Computed values

Calculations on rhombohedral aluminium carbide (carriers: electrons, per-atom: 0.1) with PBEsol yield a SC transition temperature (electron-doped, 0.1 e⁻/atom) of 17.7 K, a superconducting transition temperature from anisotropic theory with 0.1 added electrons per atom of 19.6 K, an electron-phonon coupling strength with 0.1 extra electrons per atom of 0.84 and a logarithmic moment ω_log of the Eliashberg function at a doping level of 0.1 e⁻/atom of 30.5 meV.